Computed values

compound  space group  system  method  calculated energy band gap [eV]
Al₂Ga₄P₃Sb₃  P-4m2, #115  +2.4% uniaxial deformation along [110]  GW (G0W0 from PBE)  0.7